Calculated properties

* hexagonal InGaO3: PBEsol lowest zone-centre optic mode frequency (negative when imaginary) 82.19 1/cm, average high-frequency dielectric constant 4.545, direction-averaged n(0) 2.132
* LaTiAl2O6 (space group I-42m): MACE-MPA-0+D3(BJ) (machine-learned potential) lowest zone-centre optic mode frequency (negative when imaginary) -243.9 1/cm
* cubic barium metatitanate: PBEsol lowest zone-centre optic mode frequency (negative when imaginary) -197.8 1/cm
* Sn3Si7 (space group R3m), -1.6% biaxial strain in the (0001) plane: r2SCAN lowest zone-centre optic mode frequency (negative when imaginary) 47.16 1/cm
* nickelous oxide (NiO) (space group P42/mmc), +2% uniaxial strain along [100]: SevenNet-l3i5 (machine-learned potential) lowest zone-centre optic mode frequency (negative when imaginary) 114.1 1/cm
* HfVMoSi6 (space group P2): PET-MAD-S 1.6 (machine-learned potential) lowest zone-centre optic mode frequency (negative when imaginary) 134.9 1/cm
* ScTiN2 (space group P4/mmm), at 5 GPa: r2SCAN lowest zone-centre optic mode frequency (negative when imaginary) 286.8 1/cm
* hcp Ru (space group P63/mmc): MACE-MPA-0 (machine-learned potential) lowest zone-centre optic mode frequency (negative when imaginary) 180.2 1/cm
* ordered InSb0.75P0.25 (space group P-43m): MACE-MPA-0+D3(BJ) (machine-learned potential) lowest zone-centre optic mode frequency (negative when imaginary) 38.73 1/cm
* Zn3In2Te6 (space group P3m1): PBEsol+D4 lowest zone-centre optic mode frequency (negative when imaginary) 11.09 1/cm
* wurtzite cadmium(II) telluride (space group P63mc): r2SCAN lowest zone-centre optic mode frequency (negative when imaginary) 28.33 1/cm
* CdMg4S5 (space group R3m): PET-OMAD-S (machine-learned potential) lowest zone-centre optic mode frequency (negative when imaginary) 37.21 1/cm
* stannic sulfide (SnS2), two-dimensional (2D) nanosheet, +3% biaxial strain in its plane: PET-OMat-S (machine-learned potential) lowest zone-centre optic mode frequency (negative when imaginary) 181.0 1/cm
* Cu2O (space group Pn-3m), +2.4% biaxial strain in the (111) plane: rigid-ion Morse (force field) lowest zone-centre optic mode frequency (negative when imaginary) 23.47 1/cm
* GaSe, sheet, +2.25% biaxial strain in its plane: r2SCAN lowest zone-centre optic mode frequency (negative when imaginary) 55.66 1/cm
* GaLu3O6 (space group R3): SevenNet-l3i5 (machine-learned potential) lowest zone-centre optic mode frequency (negative when imaginary) 107.7 1/cm
* CaCu5-type SrCu5 (space group P6/mmm), -3% biaxial strain in the (0001) plane, other dimensions held: PET-OMAD-S (machine-learned potential) lowest zone-centre optic mode frequency (negative when imaginary) 78.92 1/cm
* InGaN2 (space group P3m1), +3.6% shear strain between [0001] and [1-100]: LDA lowest zone-centre optic mode frequency (negative when imaginary) 105.6 1/cm
* ScTa (space group P4/mmm): PBE lowest zone-centre optic mode frequency (negative when imaginary) 42.33 1/cm
* CdIn2O4 (space group Fd-3m), on the lattice of ZnIn2O4: PBE lowest zone-centre optic mode frequency (negative when imaginary) 70.63 1/cm
* Co2Cu (space group P4/mmm): MACE-MPA-0 (machine-learned potential) lowest zone-centre optic mode frequency (negative when imaginary) -129.1 1/cm
* Y2Sc5GaN8 (space group P4/mmm), +2% biaxial strain in the (001) plane, other dimensions held: PBEsol lowest zone-centre optic mode frequency (negative when imaginary) -173.4 1/cm
* Ti2Ni2Cu2Al9 (space group P3m1): EAM (force field) lowest zone-centre optic mode frequency (negative when imaginary) 25.01 1/cm
* platinous oxide (PtO) (space group P42/mmc), on the lattice of PdO: PBEsol lowest zone-centre optic mode frequency (negative when imaginary) 134.7 1/cm
* ZrVC2 (space group R-3m): PET-OMAD-S (machine-learned potential) lowest zone-centre optic mode frequency (negative when imaginary) 187.2 1/cm
* cubic strontium tin oxide: PBE lowest zone-centre optic mode frequency (negative when imaginary) 54.75 1/cm, average high-frequency dielectric constant 4.423, direction-averaged n(0) 2.103, birefringence (n_e − n_o) 0.000
* Cd2SeTe (space group Pmn21): SevenNet-0 (machine-learned potential) lowest zone-centre optic mode frequency (negative when imaginary) 29.84 1/cm
* PdNi2 (space group P-3m1): EAM (force field) lowest zone-centre optic mode frequency (negative when imaginary) 83.96 1/cm
* Mg2SSe (space group P3m1): PET-MAD-S 1.6 (machine-learned potential) lowest zone-centre optic mode frequency (negative when imaginary) 44.36 1/cm
* CeTi2Ga2Sb (space group P4mm): MACE-MPA-0 (machine-learned potential) lowest zone-centre optic mode frequency (negative when imaginary) 53.42 1/cm
* RbO3Cl (space group R3m), +1.6% uniaxial strain along [1-100], other dimensions held: PBE lowest zone-centre optic mode frequency (negative when imaginary) 67.68 1/cm, average high-frequency dielectric constant 2.276, direction-averaged n(0) 1.509 [experimental value: unstrained RbO3Cl (R3m): refractive index = 1.572 (at 589 nm, in the basal plane)]
* SrMnO3 (space group P63/mmc): PET-OMat-S (machine-learned potential) lowest zone-centre optic mode frequency (negative when imaginary) -72.01 1/cm